Calculated properties

The reaction O-H* + Zr(NMe2)4 → O-Zr(NMe2)3* + HNMe2 (first ligand exchange) on hydroxylated monoclinic HfO2(-111) with 2.3 terminal OH, 2.3 bridging OH and 2.3 H2O per nm² (1.31 nm² cell) was studied in RPBE//r2SCAN+rVV10 (remark: not checked against measurements; other bonds change too), where its energy of adsorption before reaction, with negative values for bound states equals 1.36 eV, its energy change on going from the separated reactants to the separated products equals 0.65 eV and its energy of the adsorbed products relative to the separated reactants, before desorption equals 1.35 eV.
Ru adatom on free-standing h-BN monolayer with one 90°-rotated bond (Stone-Wales defect) (where it lands from below) was studied in r2SCAN+rVV10 (remark: the atom heals the defect), where its q_Bader(Ru) equals -0.21 e and its distance of closest approach between Ru and B atoms equals 1.95 Å.
An O atom (bonded to 3 In and 1 Zn; 3.91 Å from the defect) at an O vacancy holding one H (charge -1; as H on metal; the missing O was bonded to 3 In and 1 Zn; nearest metals In at 2.0 Å, Zn at 2.2 Å, In at 2.3 Å, In at 2.3 Å and Ga at 3.0 Å) in amorphous In-Ga-Zn oxide (In:Ga:Zn = 3:1:1) was studied in r²SCAN (remark: not checked against measurements; a learned potential made the glass; it may ionize in a larger cell; metals trap two of the electrons, and in HSE06 such forms are almost never as stable as charge +1; includes a lasting rearrangement of the glass; without the cell's charged background, about 0.2 eV higher per unit of positive charge; with the core hole its sign may differ), where its ΔE_B(O 1s, initial state) with respect to the pristine-film O average equals -0.32 eV and its initial-state chemical shift of the O 1s XPS binding energy from the same atom's defect-free value equals -0.11 eV.
Within RPBE, S diffusion within the Σ5 symmetric tilt grain boundary with (310) boundary plane and [001] tilt axis in fcc Rh (remark: the same calculation in r2SCAN missed its lab check) is found to have an energy barrier for migration along [001] of the pair formed by S on a Rh site and a Rh vacancy of 1.02 eV, an energy barrier for migration along [1-30] of the pair formed by S on a Rh site and a Rh vacancy of 1.01 eV, a S interstitial(cy) migration barrier along [001] of 1.14 eV and a S interstitial(cy) migration barrier along [1-30] of 1.12 eV.
the elementary step SiH3OCH(CH3)2* → CH3CH(CH3)O* + SiH3* over Si/Ti-terminated C54-TiSi2(131) with lattice axes ordered a < b < c was studied in harmonic transition-state theory on rev-vdW-DF2 (remark: this method missed its lab check on barriers; no saddle, as the path falls straight to the products), where its log10 of the forward rate coefficient in s⁻¹ at 200 °C equals 12.9, its log10 of the forward rate coefficient in s⁻¹ at 300 °C equals 12.9, its log10 of the forward rate coefficient in s⁻¹ at 400 °C equals 12.9, its log10 of the backward rate constant in site⁻¹ s⁻¹ at 300 °C and unit coverages equals 5.4 and its common logarithm of the reaction probability per molecule striking the surface from the gas at 300 °C equals 0.0.
IrH(CO)4(a) → Ir(CO)4(a) + H(a) on the Ir(111) surface with a preadsorbed oxygen density of 7.8 atoms/nm² (1.03 nm² cell) was studied in harmonic transition-state theory on r2SCAN+rVV10//rev-vdW-DF2 (remark: the same calculation in rev-vdW-DF2 missed its lab check on clean surfaces' barriers; the layer rearranges into a higher form than its reference, and a lower one may exist; may be too fast, as any rise to the separated fragments isn't counted), where its log10(reaction probability per collision from the gas) at 300 °C, site blocking by the layer ignored equals 0.0.
Within PBEsol ΔSCF on r2SCAN geometries, B on Mg's site next to a vacancy of O in MgO [Fm-3m] (charge +1, atom: Mg with 5 O at 2.01 to 2.15 Å and 1 B at 2.37 Å, 2.2 Å from the defect) (remark: such values missed their lab check, which had only other elements; the frozen core may make Mg's shifts 10 to 20% too large) is found to have a Mg 2p core-level shift relative to the perfect crystal of 0.50 eV.
a wurtzite Al0.67Sc0.33N(0001) thin-film capacitor with its top and bottom Pt(111) electrodes shorted together (8 cation planes thick, ordered alloy with zigzag chains of the rarer cation, fcc Pt strained to fit the film, abrupt single-domain model, with Ga in place of all the outermost cations at its top interface, polarized away from the top interface) was studied in LDA on r2SCAN+rVV10 geometries (remark: not checked against measurements), where its change in electron barrier height at the top interface relative to the stoichiometric interface equals -0.22 eV.
Within HSE06+D3(BJ), a W vacancy near the interface of amorphous HfO2 on monolayer WSe2 (3.2 Å into the monolayer WSe2 from interface 1, at a site bonded to 6 Se) (remark: one site in one model; a metastable level; the carrier is trapped on other atoms nearby; the defect moves or rebonds away from this site; this method missed its lab check) is found to have an E_t − E_v (0/-1), a-HfO2 of 2.86 eV and an E_c − E(0/-1), amorphous HfO2 of 2.70 eV.
the aqueous cleavage of the Si-Si bond of Si(SiH3)F2-SiH3 (a cluster model of silicon) by OH⁻ (2 further explicit waters, etchant at 1 mol/L, an alternative to the lowest path found, associative path) was studied in PBE0-D3(BJ)/SMD//B3LYP-D4 (remark: this method missed its lab check; rough, as a constrained structure stands in for a saddle), where its Δ‡G at 25 °C (greatest increase from the reactants or any preceding local minimum) equals 41.9 kJ mol⁻¹.
Within GGA-PBEsol, the band of the O-H stretch of weakly hydrogen-bonded OH bonded to Ga (one mode per cell) at the reacting site before the step O-H* + SiH3(NiPr2) → O-SiH3* + HNiPr2 on amorphous InGaZnO4 with a surface OH density of 6.9 nm⁻² (1.2 nm² cell) (remark: such values missed their lab check in r2SCAN+rVV10; one small patch, and a learned potential made the glass) is found to have a harmonic vibrational frequency of 3478 cm⁻¹.
An O atom (neighbours Ga at 1.83 Å (which has 4 O), Zn at 1.94 Å (4 O), Zn at 2.01 Å (5 O); 1.5 Å from the defect) at an O vacancy (charge +2; the missing O was bonded to 4 Zn; nearest metals Zn at 1.8 Å, Zn at 2.1 Å, Zn at 2.4 Å, Zn at 2.5 Å and Ga at 3.0 Å) in amorphous Ga-Zn oxide (Ga:Zn = 1:1) (1 eV broadening, energy scale calibrated to ZnO's measured peak) was studied in r2SCAN with a full core hole (remark: such values missed their lab check; a learned potential made the glass), where its O K-edge onset energy (σ = 0.25 Mb) equals 531.85 eV, its E_centroid (O K-edge XAS, 528–548 eV) equals 538.68 eV, its E_peak (O K-edge XAS, peak 1 of 4) equals 534.9 eV, its hν at the 2nd of 4 O K-edge absorption maxima equals 537.0 eV, its O K-edge XANES peak position (peak 3 of 4) equals 542.8 eV and its O K-edge XANES peak energy (peak 4 of 4) equals 545.8 eV.
Within GGA-PBEsol, the band of the C-C stretch of CH bonded to two C and Ru (the lower in wavenumber of 2 such; one mode per cell) at the reacting site after the step RuCp2 → Ru(C5H5)* + C5H5* on bare Ta(110) (1.2 nm² cell) (remark: not checked against measurements; the product may have lower forms) is found to have an IR band intensity per simulation cell (electric field along the surface normal) of 1.4 km/mol.
Within G₀W₀@r2SCAN + r2SCAN relaxation energies, W incorporated on the Al sublattice in rhombohedral AlLaO3 [R-3c] (remark: spin-orbit coupling matters here, and is left out; less sure for a partly filled d or f shell; r2SCAN misplaces the host's 4f levels; the host's gap may be too narrow; not converged with the cell's size; not checked against measurements) is found to have a triple donor level (3+/2+) above E_v of 3.10 eV.
Within r2SCAN on HSE06 geometries, Ge on In's site next to Mg on In's site in bixbyite In2O3 [Ia-3] (charge +1, spin 1/2, on the In site with 6 O at a mean 2.18 Å and the In site with 6 O at a mean 2.19 Å, about C1 symmetry) (remark: a lower, rearranged state exists) is found to have a total germanium spin population of 0.00 electrons, a total indium spin population of -0.02 electrons, a total magnesium spin population of -0.01 electrons and a total oxygen spin population of 1.03 electrons.
A recoiling Se atom in WSe2 (2H polytype, bonded to 3 W, 150-atom cell at 0 K, at r2SCAN+rVV10's lattice, kicked about 3° off [000-1], 128° from pointing at a bonded neighbour, on a line that passes 0.2 Å from the W atom 4.9 Å ahead, one trajectory after a recoil of 46.9 eV) was studied in r2SCAN molecular dynamics, where its final number of selenium vacancies (V_Se) equals 0.00, its final number of tungsten vacancies (V_W) equals 1, its final count of defect atoms (interstitials + shifted atoms + antisites) equals 1, its N_repl (same-species replacements) equals 0.00 and its final PKA displacement equals 0.0 Å.
Within transition-state theory on RPBE//r2SCAN+rVV10, the reaction O-Al(OiPr)2* + H2O → O-Al(OH)(OiPr)* + iPrOH (co-reactant's ligand exchange; following O-H* + Al(OiPr)3 → O-Al(OiPr)2* + iPrOH; the grafted Al is bonded to one O and one OH of the surface) on (101) face of α-cristobalite (SiO2) bearing 4.9 single silanols (≡Si–OH) per square nanometre (1.63 nm² cell) (remark: r2SCAN+rVV10 missed its lab check on barriers; the products lie above the transition state) is found to have a log10(k/s⁻¹) from the adsorbed state at 100 °C of 10.8, a log10(k/s⁻¹) from the adsorbed state at 200 °C of 11.1, a log10(k/s⁻¹) from the adsorbed state at 300 °C of 11.4 and a log10(k/s⁻¹) from the adsorbed state at 400 °C of 11.6.
Au on Si's site next to interstitial vanadium (V, which isn't a vacancy) in diamond cubic Si [Fd-3m] (charge +2, spin 1, about C2v symmetry, nucleus: Si with 4 Si at 2.35 to 2.42 Å and 1 V at 2.77 Å, 2.77 Å from the atom with the most spin, mean of 4 alike) was studied in HSE (remark: the isotropic part lacks core polarization), where its weakest principal silicon-29 hyperfine coupling equals 2.01 MHz, its ²⁹Si principal hyperfine coupling constant (intermediate in magnitude) equals 3.55 MHz and its silicon-29 hyperfine interaction along the principal axis of strongest coupling equals -9.54 MHz.
Within HSE, a regular O atom near the interface of amorphous SiO2 on rutile SnO2(101) (3.7 Å into the amorphous SiO2 from interface 1, total charge +1, reaction: O-H → H on another O, sought towards the channel's middle) (remark: one path at one site in one model; a higher saddle may be missing; the reactants have a lower arrangement; not checked against measurements) is found to have an E_a,fwd of 0.58 eV.
Within PBEsol ΔSCF on HSE06+D3(BJ) geometries, an added F atom (bonded to 1 Hf at 1.91 Å; 1.5 Å into the amorphous HfO2 from the interface) at an O dangling bond (backed by one Hf) with F in place of the O (charge 0; 1.5 Å into the amorphous HfO2 from the interface) in a stack of amorphous HfO2 on monolayer WS2 (remark: atoms' shifts narrowly missed their lab check; one small model of the interface) is found to have a F 1s binding energy referenced to the valence band maximum of monolayer WS2, single-line calibrated of 683.02 eV.
Within HSE06 on r2SCAN geometries, a Ga atom (bonded to 4 O; 3.76 Å from the defect) at an O vacancy (charge 0; the missing O was bonded to 2 Ga and 1 Zn; nearest metals Ga at 1.5 Å, Ga at 1.6 Å, Zn at 2.7 Å, Ga at 3.0 Å and Ga at 3.5 Å) in amorphous InGaZnO_x (In/Ga/Zn molar ratio 1/4/1) (remark: such values missed their lab check; a learned potential made the glass) is found to have a C_Q(⁷¹Ga) of 21.1 MHz.
loss of CH3 from adsorbed Al(CH3)2Cl, giving Al(CH3)Cl* and CH3*, on Al-terminated Al3Ta(110) already carrying 8.6 CH3 per nm² (1.4 nm² cell) was studied in RPBE//rev-vdW-DF2 (remark: the layer has a lower arrangement that the search missed; the layer rearranges into a higher form than its reference, and a lower one may exist), where its transition-state energy relative to the gas-phase reactant equals 4.58 eV.
Within HISS, substitutional nitrogen (N_O) with additional fluorine near the a-Al2O3/a-InGaZnO4 heterointerface (2.5 Å into the amorphous InGaZnO4 from interface 1) (remark: one site in one model; includes a wider rearrangement of the stack; an unsure charge correction; not checked against measurements) is found to have a defect passivation energy using HF precursor, 1/2 H2 released, mid-gap Fermi level of amorphous InGaZnO4 (negative = energy released) of 0.80 eV.
an As vacancy near the interface of pseudomorphic In0.5Ga0.5As on InP(001) (9.6 Å into the In0.5Ga0.5As from interface 2, at a site bonded to 2 Ga + 2 In) was studied in HSE (remark: one site in one model; not converged with the cell's size; this method missed its lab check), where its defect effective U parameter centered on charge state 0 equals -0.10 eV and its defect effective U parameter centered on charge state -1 equals 0.46 eV.
Within LAK on r2SCAN geometries, an O atom (bonded to 1 Ga and 3 Zn at 1.87 to 2.13 Å) in amorphous InGaZnO_x (In/Ga/Zn molar ratio 2/1/3) (defect-free, quenched sample 5) (remark: such values missed their lab check; a learned potential made the glass) is found to have a ¹⁷O quadrupole coupling C_Q (eQV_zz/h) of -3.00 MHz.
An ordered monolayer of the phosphonic acid C11H23O3P (R-PO(OH)2 → RPO3H* + H*, R = undec-10-enyl, H* on a surface anion) on clean wurtzite ZnO(10-10) (2.39 molecules per nm², 2 per cell) was studied in r2SCAN+rVV10 on rev-vdW-DF2 geometries (remark: not checked against measurements; protons moved, so the layer isn't quite the equation's product), where its average reaction energy per adsorbate (uncoated surface and gas as reference, negative = favourable) equals -4.25 eV.
polar orthorhombic (Pca21) ZrO2 with La on 6.25% of the cation sites and Nb on 6.25% of the cation sites ((001) film at +2% biaxial strain, one quasi-random Zr28La2Nb2O64 cell, lowest unconstrained path found for polarization reversal in 32 formula units) was studied in r2SCAN+rVV10 (remark: not checked against measurements; the path passes a structure below both polar states), where its energy barrier for polarization reversal equals 7.3 meV per formula unit.
diffusion of the pair of substitutional S and a vacancy on Ru sites along the Σ9 (221)[1-10] symmetric tilt grain boundary in CsCl-type RuAl was studied in r²SCAN (remark: not checked against measurements; a path might leave an antisite behind; the defect's lowest form includes an antisite, and might come apart), where its lowest activation energy for migration along the boundary minus that in the bulk equals -0.18 eV and its migration barrier in the easiest direction minus the bulk's, plus the segregation energy equals -2.06 eV.
A neutral Sc atom on Ga's site in 2×2 Ga adatom structure of clean GaN(000-1) (1.05 nm² cell) was studied in rev-vdW-DF2//r2SCAN+rVV10 (remark: r2SCAN+rVV10 missed its lab check), where its segregation energy from the sixth atomic layer to an adatom site, negative if favourable equals -1.55 eV, its total-energy difference E_2nd layer − E_6th layer equals -1.20 eV and its ΔE(6→4), negative when favorable equals -0.05 eV.
Cl on O's site in amorphous In-Ga oxide (In:Ga = 1:1) was studied in HSE06 (relaxed in HSE06) (remark: a learned potential made the glass; not checked against measurements; a lower hop is often missed; one hop doesn't show how mobile it is), where its standard deviation over sites of the lowest single-hop barrier for Cl migration, charge +1 equals 0.64 eV.
An In atom (bonded to 6 O; 2.82 Å from the defect) at interstitial H (charge -1; as a hydroxyl; nearest metals Ga at 2.6 Å, In at 2.7 Å, In at 2.7 Å, In at 2.8 Å and Ga at 3.0 Å) in indium gallium oxide (amorphous, 2 In per 1 Ga) was studied in HSE06 on r2SCAN geometries (remark: such values missed their lab check, which had only other elements; a learned potential made the glass; it may ionize in a larger cell; metals trap two of the electrons, and in HSE06 such forms are almost never as stable as charge +1), where its ¹¹⁵In NMR quadrupolar coupling parameter C_Q equals 148 MHz.
Cleavage along a (0001) plane doped with Sn at Ru sites in Ru [P6_3/mmc] (3.95 Sn per nm² or 1 per 4 primitive cells of the plane, neutral cell, cut between atomic planes 2.13 Å apart) was studied in RPBE on rescaled r2SCAN geometries (remark: not checked against measurements), where its relaxed cleavage energy (sum over both faces) equals 3.54 J/m².